Simulation summary

WC gives a (110) film of Ca3Pd2Au (about 7 Å thick, with Hg for the outermost Au) (remark: doubtful) a N(E) within ~0.2 eV of E_F of 0.363 states/eV per atom.
DFT-PBEsol gives the ScTiO(110) surface (P4/nmm, no. 129) (4.4 Å thick film) a N(E) within ~0.2 eV of E_F of 0.632 states/eV per atom.
r2SCAN+SOC gives the ScHfN₂(112̄0) surface (R3̄m, no. 166) (7.9 Å thick film) a N(E) within ~0.2 eV of E_F of 0.441 states/eV per atom.
vdW-DF3-opt1 gives L12 TaRh₃ (Pm3̄m, no. 221) a N(E) within ~0.2 eV of E_F of 0.535 states/eV per atom and an average Fermi velocity of 5.309 10⁵ m/s.
DFT-HSE06 predicts that the ScPtGaAl(010) surface (Cmc2₁, no. 36) (9.7 Å thick film) has a N(E) within ~0.2 eV of E_F of 0.423 states/eV per atom.
DFT-PBEsol gives the Zr₂IrP(010) surface (P2₁/m, no. 11) (3.8 Å thick film) a N(E) within ~0.2 eV of E_F of 0.832 states/eV per atom.
DFT-HSE06 gives the EuCdPb(112̄0) surface (P6₃mc, no. 186) (10.0 Å thick film) (remark: doubtful) a N(E) within ~0.2 eV of E_F of 0.161 states/eV per atom.
r2SCAN+D3(BJ)-ATM+SOC predicts that BaAu₂Ga₂ (I4/mmm, no. 139) has a N(E) within ~0.2 eV of E_F of 0.530 states/eV per atom.
DFT-PBEsol predicts that the (110) surface of Co2Ni3 (I4/mmm) (3.4 Å film) has a N(E) within ~0.2 eV of E_F of 1.439 states/eV per atom, a spin polarization P close to the Fermi level of -76.72 % and a maximum spin magnetic moment on a single atom of 1.887 μ_B.
OFR2 predicts that Al₅Si (P6̄2m, no. 189) has a N(E) within ~0.2 eV of E_F of 0.448 states/eV per atom.
AM05 gives the CoNiGe₂(010) surface (Pmn2₁, no. 31) (5.3 Å thick film) a N(E) within ~0.2 eV of E_F of 1.010 states/eV per atom.
DFT-r2SCAN predicts that the (010) surface of FeN2 (Pnnm) (6.8 Å film) has a N(E) within ~0.2 eV of E_F of 0.388 states/eV per atom.
HISS gives the Ti₂InN(101̄0) surface (P6₃/mmc, no. 194) (7.9 Å thick film) a N(E) within ~0.2 eV of E_F of 0.498 states/eV per atom.
BEEF-vdW gives a (101̄1)-oriented slab of Zn₄Al (~10 Å thick ({733} of the parent cubic lattice), outermost Zn replaced by Cd) a N(E) within ~0.2 eV of E_F of 0.279 states/eV per atom.
rMS-RPBEl gives a (101̄0)-oriented slab of BaSr (approx. thickness 11 Å, Eu instead of the outermost Ba) a N(E) within ~0.2 eV of E_F of 1.439 states/eV per atom, a spin polarization P close to the Fermi level of 13.34 % and a maximum spin magnetic moment on a single atom of 6.837 μ_B.
DFT (LDA) gives the (001) surface of InAl8 (I4/mmm) (8.0 Å film) (remark: doubtful) a N(E) within ~0.2 eV of E_F of 0.504 states/eV per atom.
DFT-PBEsol predicts that UPtIn (P6̄2m, no. 189) has a N(E) within ~0.2 eV of E_F of 2.136 states/eV per atom, a spin polarization P close to the Fermi level of 80.53 % and a maximum spin magnetic moment on a single atom of 1.929 μ_B.
DFT-r2SCAN gives Ni3Sn2 (R-3m) a N(E) within ~0.2 eV of E_F of 0.558 states/eV per atom.
DFT (LDA) gives the V₇Si(100) surface (I4/mmm, no. 139) (10.5 Å thick film) a N(E) within ~0.2 eV of E_F of 1.355 states/eV per atom.
BLYP predicts that the TaRuCoZn(110) surface (F4̄3m, no. 216) (8.5 Å thick film) has a N(E) within ~0.2 eV of E_F of 0.633 states/eV per atom.
DFT-PBEsol predicts that the W₃Mo₄(110) surface (C2/m, no. 12) (8.6 Å thick film) has a N(E) within ~0.2 eV of E_F of 0.842 states/eV per atom.
BLYP predicts that the (110) surface of Pd2In (C2/m) (14.7 Å film) has a N(E) within ~0.2 eV of E_F of 0.345 states/eV per atom.
DFT-HSE06 gives CrMo₂CN₂ (P6̄m2, no. 187) a N(E) within ~0.2 eV of E_F of 0.414 states/eV per atom.
DFT-r2SCAN gives the (101) surface of Pd3CuGa2 (P4/mmm) (11.7 Å film) a N(E) within ~0.2 eV of E_F of 0.343 states/eV per atom.